a single W adatom at a close-packed step of Cu(100) / transition-state theory on RPBE with r2SCAN+rVV10's prefactor (remark: the same calculation in r2SCAN+rVV10 missed its lab check on barriers; the adatom is metastable, as it's lower once it enters or rearranges the surface; functionals disagree on its spin) / k$_{hop}$,down per path (T = 25 °C): 5.7e-06 s⁻¹ / k$_{hop}$,down per path (T = 100 °C): 0.021 s⁻¹ / k$_{hop}$,down per path (T = 250 °C): 250 s⁻¹ / k$_{hop}$,down per path (T = 400 °C): 44000 s⁻¹
a single Ir adatom at a close-packed step of Ir(100) / transition-state theory on RPBE with r2SCAN+rVV10's prefactor (remark: the same calculation in r2SCAN+rVV10 missed its lab check on barriers) / k$_{hop}$,down per path (T = 25 °C): 6.2e-10 s⁻¹ / k$_{hop}$,down per path (T = 100 °C): 1.3e-05 s⁻¹ / k$_{hop}$,down per path (T = 250 °C): 1.2 s⁻¹ / k$_{hop}$,down per path (T = 400 °C): 630 s⁻¹